Computed values

1. (101)-oriented Nb2Co surface (space group I4/mcm), 9.6 Å thick: HSE06 calculated electronic band gap 0.00 eV
2. CdGaBiTe (space group Cm): HSE06 average DOS within approximately ±0.4 eV of the Fermi level 0.048 states/eV per atom